Computed values

* Sb-substituted polar orthorhombic Hf0.5Zr0.5O2 with Sb on 18.8% of cation sites and 4.69% of the O sites vacant to compensate it, cell and ions relaxed to zero stress, single Hf13Zr13Sb6O61 SQS cell, single-domain state, 1 along the long axis, 3 along P measured from the fluorite phase: HSE06 (remark: not checked against measurements) e33 -1.18 C/m², e31 -2.31 C/m², e32 -1.52 C/m², e15 -0.67 C/m², e24 0.30 C/m²
* wurtzite GaN with Mg on 8.33% of the cation sites and Hf on 8.33% of the cation sites, (0001) film at 0% biaxial strain, one quasi-random Ga40Mg4Hf4N48 cell, single domain: PBEsol (remark: not checked against measurements) e33 1.23 C/m², e31 -0.49 C/m², e15 -0.29 C/m², e31,eff of a substrate-clamped thin film -0.90 C/m²
* calcium- and titanium-codoped wurtzite AlN, with 8.33% and 8.33% of cation sites occupied, respectively, (0001) thin film under +3% biaxial strain, one quasirandom Al40Ca4Ti4N48 supercell, monodomain state: PBEsol (remark: not checked against measurements) e33 2.67 C/m², e31 -0.47 C/m², e15 -0.14 C/m², e31,eff of a substrate-clamped thin film -2.02 C/m²
* wurtzite GaN with Sc on 16.7% of the cation sites, (0001) film at -1% biaxial strain, one quasi-random Ga40Sc8N48 cell, single domain: PBEsol (remark: not checked against measurements) e33 0.94 C/m², e31 -0.55 C/m², e15 -0.34 C/m², e31,eff of a substrate-clamped thin film -0.89 C/m²
* polar Pca2₁ phase of ZrO2 with 6.25 cat.% Ti, single-domain (111) epitaxial film at -2% in-plane biaxial strain, single Zr30Ti2O64 SQS, 1 ∥ long axis, 3 ∥ polarization defined relative to the fluorite phase: LDA (remark: not checked against measurements) e33 -2.43 C/m², e31 -1.14 C/m², e32 -2.05 C/m², e15 -0.18 C/m², e24 0.85 C/m²
* wurtzite GaN with Sc on 50% of the cation sites, (0001) film at +1% biaxial strain, one quasi-random Ga24Sc24N48 cell, single domain: PBEsol (remark: not checked against measurements) e33 3.30 C/m², e31 -0.62 C/m², e15 -0.15 C/m², e31,eff of a substrate-clamped thin film -3.99 C/m²
* wurtzite-type AlN containing 8.33 at.% substitutional phosphorus on an anion basis, no applied stress or strain, Al48P4N44 cell, mono-domain: r²SCAN+rVV10 (remark: not checked against measurements) e33 1.54 C/m², e31 -0.50 C/m², e15 -0.28 C/m², e31,eff of a substrate-clamped thin film -0.92 C/m²
* zinc- and zirconium-codoped wurtzite GaN, with 12.5% and 12.5% of cation sites occupied, respectively, zero stress, single Ga36Zn6Zr6N48 SQS, monodomain state: LDA (remark: not checked against measurements) e33 1.89 C/m², e31 -0.67 C/m², e15 -0.30 C/m², e31,eff of a substrate-clamped thin film -1.48 C/m²
* wurtzite-structure Al0.67Sc0.33N with 16.7% of its cation sites occupied by Ga, (0001) thin film under 0% biaxial strain, one quasirandom Al24Sc16Ga8N48 supercell, monodomain state: PBEsol (remark: not checked against measurements) e33 2.43 C/m², e31 -0.72 C/m², e15 -0.26 C/m², e31,eff of a substrate-clamped thin film -2.31 C/m²
* polar orthorhombic (Pca21) ZrO2 with Al on 6.25% of the cation sites and Ta on 6.25% of the cation sites, single-domain (001) epitaxial film at -2% in-plane biaxial strain, single Zr28Al2Ta2O64 SQS, 1 ∥ long axis, 3 ∥ polarization defined relative to the fluorite phase: LDA (remark: not checked against measurements; functionals disagree widely) e33 -1.27 C/m²
* Be-substituted polar orthorhombic ZrO2 with Be on 3.12% of cation sites and 1.56% of the O sites vacant to compensate it, cell and ions relaxed to zero stress, single Zr31BeO63 SQS cell, single-domain state, 1 along the long axis, 3 along P measured from the fluorite phase: r²SCAN+rVV10 (remark: not checked against measurements) e33 -2.13 C/m², e31 -1.54 C/m², e32 -2.06 C/m², e15 -0.09 C/m², e24 0.70 C/m²
* HfO2 (polar orthorhombic, Pca2_1) co-doped with La on 6.25% and Sc on 6.25% of cation sites, with charge-compensating vacancies on 3.12% of the O sublattice, cell and ions relaxed to zero stress, single Hf28La2Sc2O62 SQS cell, single-domain state, 1 along the long axis, 3 along P measured from the fluorite phase: HSE06 (remark: not checked against measurements) e33 -1.43 C/m², e31 -1.65 C/m², e32 -1.56 C/m², e15 -0.30 C/m², e24 0.41 C/m²
* wurtzite AlN with Mg on 33.3% of the cation sites and V on 16.7% of the cation sites, stress-free, one quasi-random Al24Mg16V8N48 cell, single domain: LDA (remark: not checked against measurements; the gap is narrow, which makes responses unsure; functionals disagree widely) e33 2.78 C/m²
* orthorhombic Pca2_1 Hf0.5Zr0.5O2:Al (6.25% of cation sites) with compensating vacancies on 1.56% and additional uncompensated vacancies on 1.56% of the O sites, cell and ions relaxed to zero stress, single Hf15Zr15Al2O62 SQS cell, single-domain state, 1 along the long axis, 3 along P measured from the fluorite phase: r2SCAN (remark: not checked against measurements) e33 -1.27 C/m², e31 -1.87 C/m², e32 -1.42 C/m², e15 -0.41 C/m², e24 0.89 C/m²
* polar orthorhombic (Pca21) Hf0.5Zr0.5O2 with Er on 12.5% of the cation sites and compensating vacancies on 3.12% of the O sites, stress-free, one quasi-random Hf14Zr14Er4O62 cell, single domain, axis 1 the long one and 3 along the polarization as counted from fluorite: PBEsol (remark: not checked against measurements; functionals disagree widely) e33 -0.61 C/m²
* noncentrosymmetric orthorhombic Pca2₁ polymorph of HfO2, ε_biax = +1%, (111) film, monodomain, axes: 1 long, 3 along P (P = 0 in fluorite): r2SCAN (remark: not checked against measurements) e33 -1.27 C/m², e31 -2.24 C/m², e32 -1.53 C/m², e15 -0.39 C/m², e24 0.61 C/m²
* wurtzite Al0.75Sc0.25N with silicon substituted on 6.25% of cation sites and a compensating cation-vacancy concentration of 2.08% of cation sites, zero stress, single Al32Sc12Si3N48 SQS, monodomain state: r2SCAN (remark: not checked against measurements) e33 2.14 C/m², e31 -0.56 C/m², e15 -0.26 C/m², e31,eff of a substrate-clamped thin film -1.58 C/m²
* Pca2₁ ZrO2 with 6.25% Al on cation sites and 3.12% F on anion sites, cell and ions relaxed to zero stress, single Zr30Al2O62F2 SQS cell, single-domain state, 1 along the long axis, 3 along P measured from the fluorite phase: PBEsol (remark: not checked against measurements) e33 -1.67 C/m², e31 -2.03 C/m², e32 -1.82 C/m², e15 -0.67 C/m², e24 0.77 C/m²
* Sc-substituted polar orthorhombic Hf0.5Zr0.5O2 with Sc on 6.25% of cation sites and 1.56% of the O sites vacant to compensate it, single-domain (111) epitaxial film at +1% in-plane biaxial strain, single Hf15Zr15Sc2O63 SQS, 1 ∥ long axis, 3 ∥ polarization defined relative to the fluorite phase: PBEsol (remark: not checked against measurements) e33 -1.11 C/m², e31 -1.59 C/m², e32 -1.49 C/m², e15 -0.25 C/m², e24 0.73 C/m²
* polar Pca2₁ phase of HfO2 with 6.25 cat.% Sn, single-domain (111) epitaxial film at +2% in-plane biaxial strain, single Hf30Sn2O64 SQS, 1 ∥ long axis, 3 ∥ polarization defined relative to the fluorite phase: LDA (remark: not checked against measurements) e33 -1.77 C/m², e31 -2.61 C/m², e32 -1.75 C/m², e15 -0.42 C/m², e24 0.60 C/m²
* wurtzite-structure GaN with 8.33% of its cation sites occupied by Sc, (0001) thin film under -3% biaxial strain, one quasirandom Ga44Sc4N48 supercell, monodomain state: r²SCAN+rVV10 (remark: not checked against measurements) e33 0.51 C/m², e31 -0.70 C/m², e15 -0.48 C/m², e31,eff of a substrate-clamped thin film -0.84 C/m²
* Mg-substituted polar orthorhombic ZrO2 with Mg on 9.38% of cation sites and 4.69% of the O sites vacant to compensate it, cell and ions relaxed to zero stress, single Zr29Mg3O61 SQS cell, single-domain state, 1 along the long axis, 3 along P measured from the fluorite phase: LDA (remark: not checked against measurements; a more distorted form of the stress-free polar phase is lower; functionals disagree widely) e33 -0.07 C/m²
* wurtzite AlN with Zn on 25% of the cation sites and V on 12.5% of the cation sites, stress-free, one quasi-random Al30Zn12V6N48 cell, single domain: HSE06 (remark: not checked against measurements) e33 1.27 C/m², e31 -0.39 C/m², e15 -0.16 C/m², e31,eff of a substrate-clamped thin film -0.85 C/m²
* wurtzite-structure ZnO with 16.7% of its cation sites occupied by Mg, (0001) thin film under -1% biaxial strain, one quasirandom Zn40Mg8O48 supercell, monodomain state: r2SCAN (remark: not checked against measurements) e33 1.18 C/m², e31 -0.70 C/m², e15 -0.53 C/m², e31,eff of a substrate-clamped thin film -1.27 C/m²
* wurtzite-structure Al0.75Sc0.25N with 8.33% of its cation sites occupied by Y, (0001) thin film under -2% biaxial strain, one quasirandom Al32Sc12Y4N48 supercell, monodomain state: r²SCAN+rVV10 (remark: not checked against measurements) e33 1.86 C/m², e31 -0.78 C/m², e15 -0.47 C/m², e31,eff of a substrate-clamped thin film -1.72 C/m²
* polar orthorhombic (Pca21) HfO2 with Sr on 3.12% of the cation sites and compensating vacancies on 1.56% of the O sites, (111) film at -1% biaxial strain, one quasi-random Hf31SrO63 cell, single domain, axis 1 the long one and 3 along the polarization as counted from fluorite: r2SCAN (remark: not checked against measurements) e33 -1.39 C/m², e31 -1.49 C/m², e32 -1.56 C/m², e15 -0.23 C/m², e24 0.57 C/m²
* polar Pca2₁ phase of HfO2 with 75 cat.% Zr, cell and ions relaxed to zero stress, single Zr24Hf8O64 SQS cell, single-domain state, 1 along the long axis, 3 along P measured from the fluorite phase: r²SCAN+rVV10 (remark: not checked against measurements) e33 -1.59 C/m², e31 -1.63 C/m², e32 -1.77 C/m², e15 -0.25 C/m², e24 0.71 C/m²
* Dy-substituted polar orthorhombic Hf0.5Zr0.5O2 with Dy on 6.25% of cation sites and 1.56% of the O sites vacant to compensate it, cell and ions relaxed to zero stress, single Hf15Zr15Dy2O63 SQS cell, single-domain state, 1 along the long axis, 3 along P measured from the fluorite phase: LDA (remark: not checked against measurements) e33 -1.54 C/m², e31 -0.92 C/m², e32 -1.48 C/m², e15 -0.10 C/m², e24 0.72 C/m²
* zinc- and silicon-codoped wurtzite GaN, with 12.5% and 12.5% of cation sites occupied, respectively, zero stress, single Ga36Zn6Si6N48 SQS, monodomain state: PBEsol (remark: not checked against measurements) e33 0.71 C/m², e31 -0.43 C/m², e15 -0.29 C/m², e31,eff of a substrate-clamped thin film -0.61 C/m²
* wurtzite-structure GaN with 8.33% of its cation sites occupied by Gd, zero stress, single Ga44Gd4N48 SQS, monodomain state: PBEsol (remark: not checked against measurements) e33 1.02 C/m², e31 -0.48 C/m², e15 -0.30 C/m², e31,eff of a substrate-clamped thin film -0.82 C/m²
* Gd-substituted polar orthorhombic Hf0.5Zr0.5O2 with Gd on 6.25% of cation sites and 1.56% of the O sites vacant to compensate it, single-domain (111) epitaxial film at -3% in-plane biaxial strain, single Hf15Zr15Gd2O63 SQS, 1 ∥ long axis, 3 ∥ polarization defined relative to the fluorite phase: r²SCAN+rVV10 (remark: not checked against measurements) e33 -2.43 C/m², e31 -0.69 C/m², e32 -1.99 C/m², e15 -0.06 C/m², e24 0.84 C/m²
* polar Pca2₁ phase of Hf0.5Zr0.5O2 with 6.25 cat.% Ti, single-domain (001) epitaxial film at +2% in-plane biaxial strain, single Hf15Zr15Ti2O64 SQS, 1 ∥ long axis, 3 ∥ polarization defined relative to the fluorite phase: PBEsol (remark: not checked against measurements) e33 -2.15 C/m², e31 -3.47 C/m², e32 -2.15 C/m², e15 -0.71 C/m², e24 0.57 C/m²